Calculated properties

B on O's site in cubic SrTiO3 (Pm-3m) was studied in DD-RSH-CAM (remark: a charge may not be stable; an unsure finite-size correction), where its (5+/3−) defect level above the top of the valence band equals 4.23 eV and its (5+/3−) defect level below the bottom of the conduction band equals 0.03 eV.
Within DD-r2SCAN, interstitial N in wurtzite AlN (P63mc) (in its lowest form at each charge) (remark: not checked against measurements) is found to have a (1+/0) defect level above the top of the valence band of 2.74 eV, a pressure coefficient of ε(+1/0) − E_V of -4 meV/GPa and a rate of change with pressure of E_C − E_T for the (+1/0) level of 48 meV/GPa.